We ran DFT-PBEsol on Li3VS3Te (space group R3m) and found that its E_f is -1.0 eV per atom.
We ran DFT-HSE06 on Ge4Se3Te (space group Pm) (uniaxially strained by +1.6% along [010], zero transverse strain) and found that its calculated bandgap energy is 1.2 eV.
When C4H6I2N2Zn (space group Cmcm) (at 2 GPa) is calculated with r²SCAN+rVV10, the calculated bandgap energy is 4.0 eV.
When W4SO7 (space group R3) is calculated with SG4, the calculated bandgap energy is 0.0 eV.
We ran PET-OMat-S (machine-learned potential) on Na2In2S3Te (space group C2) and found that its arithmetic mean of the Voigt and Reuss shear moduli is 8.91 GPa, its isotropic Young's modulus in the Voigt–Reuss–Hill (VRH) scheme is 24.01 GPa, its ν (Hill average) is 0.347, its polycrystalline longitudinal sound velocity is 3.323 km/s, its speed of sound (shear waves, polycrystal) is 1.606 km/s and its Debye temperature from elastic constants is 172.9 K.
We ran MACE-MPA-0 (machine-learned potential) on CaMg2NiSe4 (space group Fmmm) and found that its arithmetic mean of the Voigt and Reuss shear moduli is 34.55 GPa, its isotropic Young's modulus in the Voigt–Reuss–Hill (VRH) scheme is 86.63 GPa, its largest normal-mode wavenumber at the simulation cell's Brillouin-zone center is 262.8 cm-1, its ν (Hill average) is 0.254, its polycrystalline longitudinal sound velocity is 4.788 km/s and its speed of sound (shear waves, polycrystal) is 2.751 km/s.
When Ga5Al2N7 (space group Imm2) (Imm2 order with 43% unlike pairs) is calculated with PET-OMAD-S (machine-learned potential), the average volume per atom is 11 A^3/atom.
When C4H7I2NS2 (space group Cc) (uniaxially strained by +2.4% along [010], zero transverse strain) is calculated with DFT (LDA), the calculated lowest direct bandgap is 2.184 eV.